Calculated properties

## amorphous phase of ZrSiO4, reaction Si-O + H2 → Si-H + H-O of one molecule with one Si-O bond, at one 1.67 Å bond picked for a low product, with the attacked Si bonded to 4 O, and the leaving O to 1 Si and 2 Zr at angles of 98° and 105° to the bond, at the transition state
r2SCAN+rVV10 results
remark: a learned potential made the glass
Bader charge of the attacked Si: 3.16 e
Bader charge of the leaving O: -1.27 e
Bader charge of the molecule's attacking H: -0.28 e
Bader charge of the transferred H: 0.24 e

## amorphous SiBCN with 8% H (modelled as Si28B24N54C8H10), reaction Si-C + CH3OH → Si-OCH3 + H-C of one molecule with one Si-C bond, at one 1.93 Å bond picked for a low transition state, with the attacked Si bonded to 3 N and 1 C, and the leaving C to 2 B and 2 Si at angles of 95°, 112° and 129° to the bond, before the molecule comes
r2SCAN+rVV10 results
remark: the glass is a bond-switching model
Bader charge of the attacked Si: 2.89 e
Bader charge of the leaving C: -2.44 e

## amorphous phase of Si2N2O, reaction Si-O + H2S → Si-SH + H-O of one molecule with one Si-O bond, selected typical bond: 1.61 Å, target Si coordination: 1 O and 3 N, leaving O coordination: 2 Si, bond angle at that O: 163°, reported for the reaction's final state
r2SCAN+rVV10 results
remark: a learned potential made the glass; other bonds change too
Bader charge of the attacked Si: 2.97 e
Bader charge of the leaving O: -1.45 e
Bader charge of the molecule's S: -0.88 e
Bader charge of the transferred H: 0.63 e

## a-Si:H with 10 at.% H (H12Si108 model), reaction Si-Si + HBr → Si-Br + H-Si of one molecule with one Si-Si bond, at one 2.43 Å bond picked for a low product, with the attacked Si bonded to 4 Si, and the leaving Si to 4 Si at angles of 62°, 91° and 119° to the bond, in the product
r2SCAN+rVV10 results
remark: a learned potential made the glass; the molecule falls apart with no barrier
Bader charge of the attacked Si: 0.00 e
Bader charge of the leaving Si: 0.69 e
Bader charge of the molecule's Br: -0.70 e
Bader charge of the transferred H: -0.62 e